Simulation summary

the proton dissociation step [Ga(H3SiO4)(H2O)5]^2+ <=> [Ga(H3SiO4)(OH)(H2O)4]^+ + H^+ in water (ligand, in any protonation state: silicate) was studied in PBE0-D3(BJ)/SMD//B3LYP-D4 with 12 explicit outer waters (remark: the same calculation in ωB97M-V/SMD missed its lab check; the method's mean absolute error on like measurements is 2.2 log units), where its acid dissociation constant (pKa) at 25 °C equals 3.2.
the aqueous equilibrium [BiF(H2O)7]²⁺ ⇌ [BiF(OH)(H2O)3]⁺ + 3 H2O + H⁺ was studied in PBE0-D3(BJ)/SMD//B3LYP-D4 with no outer waters and a literature proton hydration energy (remark: the same calculation in ωB97M-V/SMD missed its lab check; the method's mean absolute error on like measurements is 4.1 log units), where its acid dissociation constant (pKa) at 25 °C equals -1.0.
Within ωB97M-V/SMD//B3LYP-D4 with no outer waters and a literature proton hydration energy, the acid dissociation [TiF2(OH)2(H2O)2] ⇌ [TiF2(OH)3(H2O)]⁻ + H⁺ in water (remark: this method missed its lab check; the method's mean absolute error on like measurements is 4.1 log units) is found to have an acid dissociation constant (pKa) at 25 °C of 6.3 and a standard reaction Gibbs energy at 25 °C of 36.1 kJ mol⁻¹.
the aqueous equilibrium [Ni(OH)3(H2O)3]⁻ ⇌ [Ni(OH)4]²⁻ + 2 H2O + H⁺ was studied in r2SCAN-D4/SMD//B3LYP-D4 with no outer waters and a literature proton hydration energy (remark: the same calculation in ωB97M-V/SMD missed its lab check; the method's mean absolute error on like measurements is 4.0 log units), where its acid dissociation constant (pKa) at 25 °C equals 16.9.
Within r2SCAN-D4/SMD//B3LYP-D4 with 12 explicit outer waters, the proton dissociation step [Al(C4H5O6)(H2O)4]^2+ <=> [Al(C4H4O6)(H2O)4]^+ + H^+ in water (ligand, in any protonation state: L-tartrate) (remark: the same calculation in ωB97M-V/SMD missed its lab check; the method's mean absolute error on like measurements is 2.6 log units) is found to have an acid dissociation constant (pKa) at 25 °C of -1.1.
Within ωB97M-V/C-PCM//B3LYP-D4 with no outer waters and a literature proton hydration energy, the aqueous equilibrium [Mo(H2O)6]³⁺ ⇌ [Mo(OH)(H2O)5]²⁺ + H⁺ (remark: the same calculation in ωB97M-V/SMD missed its lab check) is found to have an acid dissociation constant (pKa) at 25 °C of -9.2.
Within ωB97M-V/C-PCM//B3LYP-D4 with no outer waters and a literature proton hydration energy, the proton dissociation step [Ru(NH3)3(H2O)3]^2+ <=> [Ru(NH3)3(OH)(H2O)2]^+ + H^+ in water (remark: the same calculation in ωB97M-V/SMD missed its lab check) is found to have an acid dissociation constant (pKa) at 25 °C of 13.0.
the acid dissociation [Hf(H3SiO4)(OH)3(H2O)2] ⇌ [Hf(H3SiO4)(OH)4(H2O)]⁻ + H⁺ in water (ligand, in any protonation state: silicate) was studied in PBE0-D3(BJ)/SMD//B3LYP-D4 with no outer waters and a literature proton hydration energy (remark: the same calculation in ωB97M-V/SMD missed its lab check; the method's mean absolute error on like measurements is 4.1 log units), where its acid dissociation constant (pKa) at 25 °C equals 8.8.
the equilibrium C2H3O3⁻(aq) ⇌ C2H2O3²⁻(aq) + H⁺(aq) (ligand, in any protonation state: glycolate) was studied in PBE0-D3(BJ)/SMD//B3LYP-D4 with no outer waters and a literature proton hydration energy (remark: the same calculation in ωB97M-V/SMD missed its lab check; the method's mean absolute error on like measurements is 3.8 log units), where its acid dissociation constant (pKa) at 25 °C equals 28.3.
Within LC-ωPBE-D3(BJ)/SMD//B3LYP-D4 with no outer waters and a literature proton hydration energy, the aqueous equilibrium [Ti(H2O)7]⁴⁺ ⇌ [Ti(OH)(H2O)5]³⁺ + H2O + H⁺ (remark: the same calculation in ωB97M-V/SMD missed its lab check; the method's mean absolute error on like measurements is 4.1 log units) is found to have an acid dissociation constant (pKa) at 25 °C of -24.7.
Within LC-ωPBE-D3(BJ)/SMD//B3LYP-D4 with no outer waters and a literature proton hydration energy, the loss of H⁺ and H2O from the neutral complex [MoO2(H3SiO4)2(H2O)2] to form [MoO2(H3SiO4)2(OH)]⁻ in water (ligand, in any protonation state: silicate) (remark: the same calculation in ωB97M-V/SMD missed its lab check; the method's mean absolute error on like measurements is 4.1 log units) is found to have an acid dissociation constant (pKa) at 25 °C of 3.7.
Within r2SCAN-D4/SMD//B3LYP-D4 with no outer waters and a literature proton hydration energy, the aqueous equilibrium C4H5O6⁻ ⇌ C4H4O6²⁻ + H⁺ (ligand, in any protonation state: L-tartrate) (remark: the same calculation in ωB97M-V/SMD missed its lab check; the method's mean absolute error on like measurements is 3.4 log units) is found to have an acid dissociation constant (pKa) at 25 °C of 5.2.
the solution-phase equilibrium [Ga(C6H6O7)(H2O)4]⁺ ⇄ [Ga(C6H5O7)(H2O)3] + H⁺ + H2O (solvent: water) (ligand, in any protonation state: citrate) was studied in LC-ωPBE-D3(BJ)/SMD//B3LYP-D4 with no outer waters and a literature proton hydration energy (remark: the same calculation in ωB97M-V/SMD missed its lab check; the method's mean absolute error on like measurements is 4.1 log units), where its acid dissociation constant (pKa) at 25 °C equals -0.7.
the proton dissociation step [HfF(OH)(H2O)5]^2+ <=> [HfF(OH)2(H2O)4]^+ + H^+ in water was studied in ωB97M-V/SMD//B3LYP-D4 with 12 explicit outer waters plus a DLPNO-CCSD(T) correction found without them (remark: the same calculation in ωB97M-V/SMD missed its lab check; the method's mean absolute error on like measurements is 1.9 log units), where its acid dissociation constant (pKa) at 25 °C equals 3.4.
the deprotonation of aqueous [Cu(NO3)(H2O)3] to give [Cu(NO3)(OH)]⁻, 2 H2O and H⁺ (ligand, in any protonation state: nitrate) was studied in r2SCAN-D4/SMD//B3LYP-D4 with no outer waters and a literature proton hydration energy (remark: the same calculation in ωB97M-V/SMD missed its lab check; the method's mean absolute error on like measurements is 4.0 log units), where its acid dissociation constant (pKa) at 25 °C equals 5.3.
the formation of neutral [Ru(C2O4)(OH)(H2O)3] and H⁺ from the [Ru(C2O4)(H2O)4]⁺ cation in water (ligand, in any protonation state: oxalate) was studied in PBE0-D3(BJ)/SMD//B3LYP-D4 with no outer waters and a literature proton hydration energy (remark: the same calculation in ωB97M-V/SMD missed its lab check; the method's mean absolute error on like measurements is 4.1 log units), where its acid dissociation constant (pKa) at 25 °C equals 0.4.